{"formula": "AlVSbO6", "sg": "P42nm, no. 102", "xc": "r2SCAN+U", "mean on site force constant (Al) [N/m]": 278, "mean on site force constant (V) [N/m]": 386, "mean on site force constant (Sb) [N/m]": 573, "mean on site force constant (O) [N/m]": 265}
{"formula": "C15 CaPd2", "xc": "DFT-r2SCAN", "mean on site force constant (Ca) [N/m]": 63, "mean on site force constant (Pd) [N/m]": 122}
{"formula": "Hg3CdSe4", "sg": "Pmn21, no. 31", "xc": "r2SCAN+rVV10", "mean on site force constant (Hg) [N/m]": 66, "mean on site force constant (Cd) [N/m]": 86, "mean on site force constant (Se) [N/m]": 110}
{"formula": "NaMnP", "sg": "P4/nmm, no. 129", "xc": "DFT-r2SCAN", "mean on site force constant (Na) [N/m]": 35, "mean on site force constant (Mn) [N/m]": 125, "mean on site force constant (P) [N/m]": 118}
{"formula": "Sr3MgPtO6", "sg": "R-3c, no. 167", "xc": "DFT-r2SCAN", "mean on site force constant (Sr) [N/m]": 127, "mean on site force constant (Mg) [N/m]": 137, "mean on site force constant (Pt) [N/m]": 712, "mean on site force constant (O) [N/m]": 174}
{"formula": "lithium vanadium pyrophosphate", "sg": "P21, no. 4", "xc": "r2SCAN+U", "mean on site force constant (Li) [N/m]": 59, "mean on site force constant (V) [N/m]": 336, "mean on site force constant (P) [N/m]": 1016, "mean on site force constant (O) [N/m]": 371}
{"formula": "BiRuO4", "sg": "Pc", "xc": "DFT-r2SCAN", "mean on site force constant (Bi) [N/m]": 154, "mean on site force constant (Ru) [N/m]": 489, "mean on site force constant (O) [N/m]": 172}
{"formula": "KH4F5", "sg": "I41/a, no. 88", "xc": "DFT-r2SCAN", "mean on site force constant (K) [N/m]": 45, "mean on site force constant (H) [N/m]": 216, "mean on site force constant (F) [N/m]": 220}
{"formula": "BaInGeF", "sg": "P4/nmm", "xc": "r2SCAN+rVV10", "mean on site force constant (Ba) [N/m]": 81, "mean on site force constant (In) [N/m]": 91, "mean on site force constant (Ge) [N/m]": 83, "mean on site force constant (F) [N/m]": 55}
{"formula": "cesium metaborate", "sg": "R-3c, no. 167", "xc": "DFT-r2SCAN", "mean on site force constant (Cs) [N/m]": 40, "mean on site force constant (B) [N/m]": 635, "mean on site force constant (O) [N/m]": 368}
{"formula": "α-hafnium nitride bromide", "xc": "r2SCAN+rVV10", "mean on site force constant (Hf) [N/m]": 320, "mean on site force constant (N) [N/m]": 281, "mean on site force constant (Br) [N/m]": 79}
{"formula": "Ca2VO3", "sg": "Immm", "xc": "r2SCAN+U", "mean on site force constant (Ca) [N/m]": 177, "mean on site force constant (V) [N/m]": 161, "mean on site force constant (O) [N/m]": 146}
{"formula": "Al2GeBr8", "sg": "C2/m", "xc": "r2SCAN+rVV10", "mean on site force constant (Al) [N/m]": 205, "mean on site force constant (Ge) [N/m]": 63, "mean on site force constant (Br) [N/m]": 77}
{"formula": "Sc4TiN5", "sg": "I4/mmm, no. 139", "xc": "DFT-r2SCAN", "mean on site force constant (Sc) [N/m]": 253, "mean on site force constant (Ti) [N/m]": 171, "mean on site force constant (N) [N/m]": 206}
{"formula": "CaAl2C2", "sg": "P-3m1, no. 164", "xc": "DFT-r2SCAN", "mean on site force constant (Ca) [N/m]": 126, "mean on site force constant (Al) [N/m]": 253, "mean on site force constant (C) [N/m]": 218}
{"formula": "La3SbO7", "sg": "Cmcm, no. 63", "xc": "DFT-r2SCAN", "mean on site force constant (La) [N/m]": 195, "mean on site force constant (Sb) [N/m]": 523, "mean on site force constant (O) [N/m]": 161}
{"formula": "TlSmTe2", "sg": "R-3m, no. 166", "xc": "r2SCAN+rVV10", "mean on site force constant (Tl) [N/m]": 25, "mean on site force constant (Sm) [N/m]": 92, "mean on site force constant (Te) [N/m]": 70}
{"formula": "Sc2TiO5", "sg": "Cmc21", "xc": "DFT-r2SCAN", "mean on site force constant (Sc) [N/m]": 286, "mean on site force constant (Ti) [N/m]": 347, "mean on site force constant (O) [N/m]": 211}
{"formula": "In2(N2H6)F8·2H2O", "sg": "P-1, no. 2", "xc": "r2SCAN+rVV10", "mean on site force constant (N) [N/m]": 989, "mean on site force constant (H) [N/m]": 238, "mean on site force constant (In) [N/m]": 323, "mean on site force constant (O) [N/m]": 552, "mean on site force constant (F) [N/m]": 107}
{"formula": "Y2CoMnO6", "sg": "P21/c, no. 14", "xc": "r2SCAN+U", "mean on site force constant (Y) [N/m]": 213, "mean on site force constant (Co) [N/m]": 204, "mean on site force constant (Mn) [N/m]": 460, "mean on site force constant (O) [N/m]": 188}
{"formula": "CuBSeS", "sg": "Cc", "xc": "DFT-r2SCAN", "mean on site force constant (Cu) [N/m]": 84, "mean on site force constant (B) [N/m]": 197, "mean on site force constant (Se) [N/m]": 206, "mean on site force constant (S) [N/m]": 225}
{"formula": "Ba3ZrNb2O9", "sg": "P-3m1", "xc": "DFT-r2SCAN", "mean on site force constant (Ba) [N/m]": 93, "mean on site force constant (Zr) [N/m]": 319, "mean on site force constant (Nb) [N/m]": 370, "mean on site force constant (O) [N/m]": 153}
{"formula": "FeTaMoO6", "sg": "P42nm", "xc": "r2SCAN+U", "mean on site force constant (Fe) [N/m]": 151, "mean on site force constant (Ta) [N/m]": 413, "mean on site force constant (Mo) [N/m]": 462, "mean on site force constant (O) [N/m]": 215}
{"formula": "NZP-type CdZr4(PO4)6", "xc": "DFT-r2SCAN", "mean on site force constant (Cd) [N/m]": 96, "mean on site force constant (Zr) [N/m]": 407, "mean on site force constant (P) [N/m]": 1014, "mean on site force constant (O) [N/m]": 351}